First-principles data

1. Au5 Ga2 Pd1 Sr2 (P4mm, #99): v2-sregTM density of states within about 0.4 eV of the Fermi level 0.375 states/eV per atom
2. BaMg2AgZn (I4mm), Cd substituting for Ag, 1 in 9: DFT-r2SCAN density of states within about 0.4 eV of the Fermi level 0.639 states/eV per atom
3. lithium cyanide(110) surface (Pnma, #62), 10.1 Å film: DFT-HSE06 electron affinity 1.39 eV
4. Co5 Cu2 (Immm, #71): DFT-PBEsol volume 10.6 Å³/atom
5. In4 S1 Se3 (Pm, #6), 2D form, 1 layer: rVV10 (remark: doubtful) electron affinity 4.85 eV
6. H1 I1 O1 Sr1 (Pnma, #62): MACE-MPA-0 (machine-learned potential) formation energy -2.02 eV/atom
7. Pt2Ni2Cu2Al9 (P3m1), neutral Pt vacancy (site 1 of 2), 45-atom cell: DFT-r2SCAN mean outward shift of the defect site's first shell of neighbours -0.066 Å, largest shift of a host atom 0.167 Å
8. Nb2 Rh9 Zn1 (P4/mmm, #123), neutral vacancy on the rhodium sublattice (site 1 of 4), 48-atom cell: DFT-r2SCAN density of states within about 0.4 eV of the Fermi level 0.823 states/eV per atom
9. S2 Se8 Sn4 Zr1 (Cm, #8), 2D form, 1 layer: r²SCAN-L (remark: doubtful: it includes the strain energy of another functional's geometry) formation energy -0.60 eV/atom
10. InGaZnO4 (R3m), Fe substituting for Ga, 1 in 7: WC (remark: doubtful: it includes the strain energy of another functional's geometry) substitution energy 1.62 eV
11. Pd2 Se3 (Cmcm, #63): evGW0@r²SCAN calculated smallest direct gap 0.809 eV
12. As1 Nb4 P7 Ta4 (Cm, #8), neutral vacancy on the niobium sublattice (site 4 of 4), 32-atom cell, from the pure elements: DFT-HSE06 (remark: doubtful: it includes the strain energy of another functional's geometry) formation energy 5.28 eV
13. In2 Mn1 O6 Zn1 (R3, #146), lead incorporated on the indium sublattice (site 1 of 2), 1 in 8: DFT-r2SCAN lattice constant a 5.287 Å, lattice constant c 13.86 Å, mean distance from the doped site to its 6 nearest neighbours 2.326 Å, change in volume per atom 0.951 %
14. Cl6 Li1 Rb2 Ti1(10-10) surface (P-3m1, #164), 12.1 Å film: DFT-HSE06 net magnetic moment 0.10 μB/atom
15. Cu8 Nb1 V3 (C2/m, #12): PET-OMat-S (machine-learned potential) volume 12.7 Å³/atom
16. Ni1 Si2 Zr2 (C2/m, #12), antimony incorporated on the silicon sublattice (4-fold site), 1 in 12: r²SCAN+rVV10 substitution energy 1.14 eV
17. Co3Pt2Ni4 (C2/m): SevenNet-l3i5 (machine-learned potential) shear modulus (Hill average) 86.54 GPa, Young's modulus (Hill average) 232.2 GPa, Poisson's ratio (Hill average) 0.342, longitudinal speed of sound in a polycrystal 5.404 km/s, transverse speed of sound in a polycrystal 2.649 km/s, elastic Debye temperature 386.9 K
18. dizirconium silicide(100) surface (I4/mmm, #139), 7.7 Å film: DFT (LDA) (remark: doubtful: it includes the strain energy of another functional's geometry) surface energy 2.21 J/m2
19. Ag1 Al2 Co1 Cu1 (Cmcm, #63): DFT-PBEsol formation energy 0.15 eV/atom
20. Ti5GeSb2 (C2/c), In substituting for Ge, 1 in 4: DFT-r2SCAN lattice constant a 11.67 Å, lattice constant b 10.44 Å, lattice constant c 5.233 Å, mean distance from the doped site to its 10 nearest neighbours 2.774 Å, change in volume per atom 1.565 %
21. Fe7 Ni1 (R-3m, #166), neutral vacancy on the iron sublattice (site 1 of 4), 32-atom cell: DFT-PBEsol density of states within about 0.4 eV of the Fermi level 1.107 states/eV per atom, spin polarisation near the Fermi level -12.80 %, net spin moment of the cell 67.09 μB, largest spin moment on one atom 2.582 μB
22. Ag2 Cu1 Se4 Sn1(100) surface (I-42m, #121), 11.4 Å film: DFT-PBEsol work function 4.93 eV
23. B4 Co3 Rh5 Zn4 (P1, #1): DFT-r2SCAN mean distance from Co to its 3 nearest neighbours 2.071 Å
24. Hg3 Se1 Te2 (Pm, #6): DFT-HSE06 (remark: doubtful: it includes the strain energy of another functional's geometry) energy of mixing from HgSe and HgTe in the R3m structure 8.263 meV/atom
25. Ca1 O2 Zn1 (P3121, #152): DFT-PBEsol volume 13.6 Å³/atom
26. Hf1 La6 Sc2 (Immm, #71): DFT-HSE06 density of states within about 0.4 eV of the Fermi level 1.132 states/eV per atom
27. Ag1 Cu1 Ni1 Sn1 (P21/m, #11), neutral vacancy on the copper sublattice, 32-atom cell, from the pure elements: DFT-HSE06 (remark: doubtful: it includes the strain energy of another functional's geometry) formation energy 0.21 eV
28. In3 La3 Pt2 Rh1(10-10) surface (P-62m, #189), 13.3 Å film: MACE-MPA-0 (machine-learned potential) surface energy 0.91 J/m2
29. Hf3 Si1, (111) slab, about 7 Å thick, with Ti for the outermost Hf: DFT-r2SCAN (remark: doubtful) work function 4.13 eV
30. Ge2 Ru2 Sr1 (Fddd, #70): DFT (LDA) density of states within about 0.2 eV of the Fermi level 0.273 states/eV per atom
31. Nb2VSi2 (P4/mbm), neutral Nb vacancy, 30-atom cell, from the pure elements: MACE-MPA-0 (machine-learned potential) formation energy 2.56 eV
32. Au1 P5 Sr8 (I-4, #82), neutral vacancy on the strontium sublattice (site 2 of 2), 28-atom cell, from the pure elements: r²SCAN+D3(BJ) formation energy 3.91 eV